With AM05, we obtain for a Ru-on-Zr substitution in Al4Zr2C5 in R-3m, no. 166 (site fraction 1/8) an average DOS within approximately ±0.4 eV of the Fermi level of 0.221 states/eV per atom.
Calculations on ZrIrPtZn in I-4m2, no. 119 with r²SCAN yield a ΔHf of -0.88 eV atom⁻¹.